hybrid DFT (HSE06) gives MgZnCd2TeSe3 (#8) a computed electronic band gap of 1.66 eV. hybrid DFT (HSE06) gives NiSnO3 (#161) (remark: not the ground state) a formation enthalpy of -1.58 eV per atom. hybrid DFT (HSE06) predicts that Na3SbSe4 (I-42m) has a computed Eg (direct) of 2.684 eV. DFT (r2SCAN) gives LiSc2TaO6 (#146) (+1.5% biaxial strain in the (0001) plane) an average volume per atom of 11.8 Å³/atom. DFT (r2SCAN) predicts that Cs2MoOBr5 (#107) (+1.5% biaxial strain in the (001) plane) has an average volume per atom of 35.3 Å³/atom. DFT (r2SCAN) predicts that BaCaSe2 (#194) has a formation enthalpy of -2.30 eV per atom. DFT (PBEsol) gives Al2PtPd (#123) (remark: without LO-TO splitting) a highest phonon wavenumber at q = 0 (without LO–TO splitting) of 345 1/cm. PET-MAD-S 1.6 (machine-learned potential) predicts that CaZnSn (#186) (at 1.5 GPa) has a lowest zone-center optical phonon frequency (negative if imaginary) of 92.10 1/cm.